Relaxed structures from a DFT study of a free-standing 0.98 nm diameter [100] nanowire of Rh (Fm-3m); 21 atoms per repeat

They can include metastable forms, forms that only their symmetry keeps from distorting, and reference structures, such as a clean host or a free molecule. Many lattices were held, and may come from another functional.

A wire (21 Rh atoms, net moment 0.1 μB), relaxed in r2SCAN:
21
Lattice="3.8045 0 0 0 19.5 0 0 -9.75 16.8875" pbc="T F F"
Rh 1.902 3.565 4.536
Rh 1.902 6.185 4.536
Rh 0 4.875 5.698
Rh 0 2.261 5.829
Rh 0 7.49 5.829
Rh 1.902 0.968 7.134
Rh 1.902 3.566 7.134
Rh 1.902 6.184 7.134
Rh 1.902 8.783 7.133
Rh 0 2.13 8.444
Rh 0 4.875 8.444
Rh 0 7.62 8.444
Rh 1.902 0.968 9.754
Rh 1.902 3.566 9.753
Rh 1.902 6.184 9.753
Rh 1.902 8.783 9.754
Rh 0 2.26 11.058
Rh 0 7.489 11.058
Rh 0 4.875 11.189
Rh 1.902 3.565 12.351
Rh 1.902 6.185 12.351
